Calculated properties

NiPtSi in Pnma, (110) surface plane, treated as non-magnetic | r²SCAN | workfunction 5.00 eV
PdPtSi3 in P63mc, (10-10) surface plane | r²SCAN | workfunction 4.93 eV
Th3CN2 in P-3m1, (01-12) surface plane | PBE | workfunction 2.02 eV
ZrGeSb in P4/nmm, (001) surface plane | r²SCAN+rVV10 | workfunction 4.96 eV